First-principles data

Co2Rh3Ru in C2/m (+2.4% (001) biaxial strain) was studied in PBE, where its density of states within about 0.2 eV of the Fermi level equals 1.459 states/eV per atom, its spin polarisation near the Fermi level equals -4.87 % and its largest spin moment on one atom equals 1.448 μB.

Within revPBE, TaTiC2 in R3m (-2% (0001) biaxial strain) is found to have a density of states within about 0.2 eV of the Fermi level of 0.366 states/eV per atom and a mean Fermi velocity of 4.869 10⁵ m/s.

Within WC, TiAl (titanium aluminide) in Cmmm (constrained to the MoAl lattice) is found to have a density of states within about 0.2 eV of the Fermi level of 1.067 states/eV per atom.

Within PBEsol, Ti4Si3Ge in P2/m is found to have a density of states within about 0.2 eV of the Fermi level of 0.518 states/eV per atom.